First-principles data

With PBEsol, we obtain for ordered Hf$_{0.75}$Ti$_{0.25}$O$_{2}$ [I-42m, tetragonal] (at p = 8 GPa) an average volume per atom of 10 A^3/atom.